DFT results

Compound & Case & Method & Remark & Result \\
\hline
InGaZnO₄ in the amorphous phase & O atom (bonded to 1 In and 2 Ga; 3.59 Å from the defect) at interstitial H (charge -1; as a hydroxyl; nearest metals In at 2.4 Å, Zn at 2.5 Å, Ga at 2.6 Å, Zn at 2.9 Å and In at 3.0 Å) & HSE06 on r²SCAN geometries & such values missed their lab check; a learned potential made the glass; the structure isn't a minimum in HSE06; it may ionize in a larger cell; metals trap two of the electrons, and in HSE06 such forms are almost never as stable as charge +1 & quadrupole coupling C_Q of ¹⁷O 4.99 MHz \\
CO₂ on low-cristobalite SiO₂(101) with OSiMe3 and OH densities of 2.4 and 2.4 per nm², respectively & associative (non-dissociative) adsorption at 0.61 nm⁻² & r²SCAN+rVV10 & one of several forms of this termination; at best metastable, as a reacted form is lower in r2SCAN+rVV10 & net Bader charge on the adsorbate -0.02 e; vacuum level shift on adsorption 0.02 eV \\